Computed values

| Formula | Symmetry | System | Functional | Result |
|---|---|---|---|---|
| GaZn2Rh | P21/m | (010) face, 8.3 Å thick film | DFT (PBEsol) | work function 4.67 eV |
| SrTiNiAs2 | I-4m2 | (100) surface, 3.9 Å film | HSEsol | ionization potential 4.35 eV |